Simulation summary

## C4 Ge1 Pb5 (R3m)
revTPSS results
density of states within about 0.2 eV of the Fermi level: 0.186 states/eV per atom

## NbWReS6, sheet, +2.4% biaxial strain in its plane
GLLB-SC results
hole mass (harmonic mean over directions): 2.217 m_e